Computed values

Crystal & Space group & Case & Theory & Remark & Result \\
\hline
Pd$_3$In & Pm$\bar{3}$m, cubic & -1% strain applied along the [001] axis & HSE06 & - & lowest optical phonon frequency at Γ (imaginary shown as negative) 115.1 1/cm \\
BaPdLiIn & R3m, rhombohedral & - & PBEsol & - & lowest optical phonon frequency at Γ (imaginary shown as negative) 56.15 1/cm \\
RbKAu2SeS & Amm2 & -0.5% biaxial strain in the (001) plane & PBEsol & - & lowest optical phonon frequency at Γ (imaginary shown as negative) 24.76 1/cm; average ε$_∞$ 4.896; orientationally averaged refractive index in the long-wavelength limit 2.213 \\
BeIn$_2$SnAs$_2$P$_2$ & C2, monoclinic & - & HSE06 & - & lowest optical phonon frequency at Γ (imaginary shown as negative) 76.17 1/cm \\
BiInS$_3$ & P2$_1$/m, monoclinic & - & r2SCAN & - & lowest optical phonon frequency at Γ (imaginary shown as negative) 40.62 1/cm; mean phonon thermal conductivity κ$_{ph}$ at a temperature of 300 K 1.730 W/(m·K); direction-averaged lattice contribution to the thermal conductivity at 300 K with every element isotopically pure 1.730 W/(m·K) \\
Lu$_2$O$_2$Te & P$\bar{3}$m1, trigonal & (10$\bar{1}$0) biaxial strain, ε = -0.5% & PBEsol & - & lowest optical phonon frequency at Γ (imaginary shown as negative) 99.14 1/cm \\
KCd2BO3BrCl & R3 & - & PBEsol & - & lowest optical phonon frequency at Γ (imaginary shown as negative) 28.06 1/cm; average ε$_∞$ 2.660; orientationally averaged refractive index in the long-wavelength limit 1.631; optical birefringence (extraordinary minus ordinary) 0.021 \\
Y$_3$Ni$_2$Au & P4/mmm, tetragonal & - & HSE06 & - & lowest optical phonon frequency at Γ (imaginary shown as negative) 47.03 1/cm \\
Pt$_7$Zn & Fm$\bar{3}$m, cubic & - & HSE06 & - & lowest optical phonon frequency at Γ (imaginary shown as negative) 82.03 1/cm \\
SrPbMgO$_2$ICl & Cm, monoclinic & in the unit cell of SrPbCdO$_2$ICl & HSE06 & - & lowest optical phonon frequency at Γ (imaginary shown as negative) 42.37 1/cm \\
BaPdTe$_2$ & I$\bar{4}$m2, tetragonal & - & PBEsol & - & lowest optical phonon frequency at Γ (imaginary shown as negative) 40.35 1/cm; phonon contribution to the basal-plane electrical resistivity at 300 K 91.68 micro-ohm cm; ρ$_c$ (phonon-limited, 300 K) 111.2 micro-ohm cm; electron-phonon interaction constant lambda 0.872; electron mean free path at 300 K 3.502 nm \\
BaMnGa2Ge & P4/mmm & - & AM05 & - & lowest optical phonon frequency at Γ (imaginary shown as negative) 103.2 1/cm \\
VF$_2$Cl$_2$ & P2/c, monoclinic & P = 4.5 GPa & rVV10 & - & lowest optical phonon frequency at Γ (imaginary shown as negative) 84.68 1/cm \\
MgLa2TlN & P4/mmm & - & AM05 & - & lowest optical phonon frequency at Γ (imaginary shown as negative) 55.88 1/cm \\
ordered CaMnSn$_{0.75}$Ge$_{0.25}$ & I4mm, tetragonal & - & r2SCAN & not the ground state; doubtful & lowest optical phonon frequency at Γ (imaginary shown as negative) 68.97 1/cm \\
Ta$_5$Mo & Cmmm, orthorhombic & - & EAM (force field) & - & lowest optical phonon frequency at Γ (imaginary shown as negative) 69.74 1/cm \\